First-principles data

| Compound | Symmetry | Functional | Formation energy per atom [eV per atom] |
|---|---|---|---|
| B₂Ir₃Zn | Pmma, No. 51 | r²SCAN | -0.3 |
| AgAl₂Au₂MgY₃ | Amm2, No. 38 | r²SCAN | -0.7 |